r²SCAN run on NiPb [P4/nmm], (001) surface (remark: on (001), next to Pb) finished: dissociative adsorption barrier of gas-phase H₂S (r2SCAN) = 1.19 eV, energy barrier for H₂S dissociation from the molecularly adsorbed state (r²SCAN) = 1.28 eV, DFT-r2SCAN transition-state energy for bond cleavage in H₂S = 1.19 eV, energy of dissociatively adsorbed H₂S with adjacent fragments, using the r²SCAN functional = 0.91 eV
r²SCAN run on monoclinic RhPd₂As₆ [P2₁/c], (100) facet (remark: on the first side of (100), with the saddle 0.17 eV below the gas) finished: dissociative adsorption barrier of gas-phase H₂S (r2SCAN) = 0.00 eV
r²SCAN run on NiCu3 [Pm-3m], (111) surface (remark: on (111), with the saddle 0.58 eV below the gas) finished: dissociative adsorption barrier of gas-phase H₂S (r2SCAN) = 0.00 eV